First-principles data

lanthanum oxysulfate in C2/c, monoclinic, F at the O position, Wyckoff position 8f (0.25, 0.49, 0.62), at the chemical potential limit most favorable to the defect
functional: r2SCAN with HSE06 band edges
defect formation energy at the valence band maximum (q = +1): -2.77 eV
defect formation energy at the valence band maximum (q = 0): 3.00 eV
defect formation energy at the valence band maximum (q = -1): 9.26 eV

Gd0.375Sc0.625AlO3 in Pnma, orthorhombic, random mixed crystal
functional: r²SCAN
ΔEf: -3.54 eV/atom

Mn1 Ni1 O6 Sc2 in P21/c, monoclinic, (111)-oriented surface, terminated by 3 O over 2 O, from the bulk band edges
functional: r2SCAN+U
EA: 4.59 eV

Bi1.917Ir0.083Te3 in R-3m, rhombohedral, random mixed crystal
functional: HSE06
calculated band gap: 0.88 eV